r2SCAN with HSE06 band edges gives the Nb/amorphous SiO2 interface (remark: a learned potential made the glass; doubtful) a φBp of 5.265 eV. r2SCAN+rVV10 predicts that antifluorite Na2Te(110) deposited on rhombohedral KPrS2(10-14) has an interface separation energy of 0.38 J/m^2, a shortest interfacial contact distance of 2.76 Å and an interface dipole Δ of 0.20 eV.